With r2SCAN+rVV10, we obtain for Na2Bi2HfTi2O10 [P2_1/c] a minimum energy spacing between the highest and second-highest valence bands near the band edge of 0.00 eV, a minimum eigenvalue of the hole effective-mass tensor of 3.16 m_e, an energy separation between the VBM and the opposite-spin valence band edge of 0.00 eV and an energy separation between the highest and second-highest valence bands at the VBM k-point of 0.13 eV.
With RPBE, we obtain for Cu3Al [Pmmn] a ΔE_CO* (RPBE) of -0.53 eV.
With r2SCANh, we obtain for Ti22Ta2O49 [Pmm2] a net spin moment of 0.00 μB per atom.
Calculations on andalusite (Al2SiO5) with DD-r2SCANH yield a DD-r²SCANH direct–fundamental gap difference Eg,dir − Eg of 0.00 eV.